DFT results

[RPBE//rev-vdW-DF2] atomic H adsorbed on Ru(0001) precovered with 1.9 dmpd per nm², 1.59 nm² cell, dmpd: 2,4-dimethylpentadienyl (remark: the same calculation in rev-vdW-DF2 missed its lab check on clean surfaces): ΔEf (vs. H₂(g)) = -0.31 eV
[HSE06 hybrid DFT] N_O in amorphous In-Ga-Zn-O (In:Ga:Zn = 3:1:1), O site, originally CN = 3 with r(O–In) = 2.03, 2.06, 2.09 Å, EC − EF = 0, w.r.t. ½N₂ and ½O₂ (remark: a learned potential made the glass; not checked against measurements, and a related check on crystals missed; one site in one model): defect formation energy E^f[X^q] for q = +1 = 4.84 eV, defect formation energy E^f[X^q] for q = -1 = 4.50 eV
[r2SCAN meta-GGA] fluorine interstitial (F_i) in amorphous Ga-Zn oxide with Ga:Zn = 1:5, site where it relaxes to a fluoride ion in charge state -1, F coordinated to two Zn atoms at 1.98 and 2.08 Å, EF at the CBM, relative to ½F₂ (remark: a learned potential made the glass; not checked against measurements; one site in one model): defect formation energy E^f[X^q] for q = -1 = -3.01 eV
[RPBE//rev-vdW-DF2] SiH₂Cl_ads on nickel (111) (remark: the same calculation in rev-vdW-DF2 missed its lab check): reaction energy to form it from the gases SiH₄, HCl and H₂ = -1.68 eV
[HISS] interstitial Cl in amorphous In-Ga oxide (In:Ga = 1:2), at a site where it rests at charge -1 as a chloride ion, with Cl bonded to Ga at 2.46 Å, Ga at 2.47 Å, In at 2.88 Å, Fermi level at the conduction band minimum, against ½Cl2 (remark: a learned potential made the glass; not checked against measurements; one site in one model; includes a lasting rearrangement of the glass): defect formation energy E^f[X^q] for q = -1 = -1.24 eV
[RPBE//rev-vdW-DF2] NH₂NH(ads) on O-precovered Mo(110) with an O areal density of 8.0 × 10^14 cm⁻², slab area 1.12 × 10⁻¹⁴ cm² per cell (remark: the same calculation in rev-vdW-DF2 missed its lab check on clean surfaces): formation energy (reference species: NH₃(g), H₂(g)) = 0.94 eV, E_ads − E_ads(clean surface), positive if weaker = 0.38 eV
[RPBE//rev-vdW-DF2] MoHCp2 adsorbed on Si-terminated hexagonal MoSi2(10-11) (remark: the same calculation in rev-vdW-DF2 missed its lab check; the surface itself rearranges): reaction energy of formation from solid molybdenum, gaseous CH₄ and gaseous H₂ = 13.18 eV
[optB88-vdW//rev-vdW-DF2] atomic phosphorus adsorbed on RhAl(110) exposing both Al and Rh atoms (remark: the same calculation in rev-vdW-DF2 missed its lab check): formation energy (reference species: PH₃(g), H₂(g)) = -0.85 eV
[r²SCAN+rVV10//rev-vdW-DF2] H_ads on C54-TiSi₂(111) with Si termination and a preadsorbed Si areal density of 8.8 nm⁻², slab area 1.36 × 10⁻¹⁴ cm² per cell (remark: the same calculation in rev-vdW-DF2 missed its lab check on clean surfaces): ΔEf (vs. H₂(g)) = -0.32 eV, E_ads − E_ads(clean surface), positive if weaker = -0.01 eV
[r²SCAN+rVV10//rev-vdW-DF2] W(CH₃)F₅_ads on tungsten (110) (remark: the same calculation in rev-vdW-DF2 missed its lab check; some starts fell apart, so it may be short-lived): energy of formation from W(s), CH₄(g), HF(g) and H₂(g) = -4.06 eV
[HSE06 hybrid DFT] near-interfacial nitrogen vacancy in the Si₄O₅N₂/Si(001) system, depth 0.1 Å from interface 2 into amorphous Si₄O₅N₂, site bonded to 3 Si, EF at VBM(Si), relative to gas-phase N₂ molecules (remark: one site in one model; the defect moves or rebonds away from this site; not checked against measurements): E^f (q = +1) = 2.15 eV, E^f (q = 0) = 3.20 eV
[HSE06 (relaxed in HSE06)] nitrogen-on-oxygen substitutional defect in InGaZnO₄ (amorphous, low density, 5.24 g/cm³), O site, d(O–Ga) = 1.81, 1.85 Å and d(O–Zn) = 2.01 Å in the pristine structure, EF = E_CBM, chemical potentials from ½N₂ and ½O₂ (remark: a learned potential made the glass; not checked against measurements, and a related check on crystals missed; one site in one model; may include the glass's own relaxation; includes a lasting rearrangement of the glass): defect formation energy E^f[X^q] for q = -1 = 3.93 eV
[HISS] chlorine interstitial (Cl_i) in amorphous In-Ga oxide with In:Ga = 1:1, for EF at the CB minimum and ½Cl₂ as the reservoir, at the position where Cl settles at charge -1 as chloride, with bond distances to In of 2.59, 2.60 and 2.78 Å (remark: a learned potential made the glass; not checked against measurements; one site in one model): defect formation energy E^f[X^q] for q = -1 = -1.26 eV
[RPBE//rev-vdW-DF2] SiH₃SiH₂_ads on rhodium (211) (remark: the same calculation in rev-vdW-DF2 missed its lab check; some starts fell apart, so it may be short-lived): formation energy (reference species: SiH₄(g), H₂(g)) = -1.89 eV
[RPBE//rev-vdW-DF2] CH₃N(C)CH₂CH₂NCH₂(ads) on NiAl(110) with Al/Ni termination (remark: the same calculation in rev-vdW-DF2 missed its lab check): reaction energy to form it from the gases CH₄, NH₃ and H₂ = 8.48 eV
[HSE06 hybrid DFT] extra O atom at an interstitial site near the amorphous HfO₂/amorphous InGaZn₄O₇ interface, 3.3 Å into the amorphous InGaZn4O7 from interface 1, bonded to 1 O + 2 Zn at charge 0, bonded to 1 Hf + 3 Zn at charge -2, Fermi level at the VBM of amorphous InGaZn4O7, against O2 molecules (remark: one site in one model; includes a wider rearrangement of the stack; the defect moves or rebonds away from this site; its depth differs with its charge; not checked against measurements): E^f (q = -1) = 2.80 eV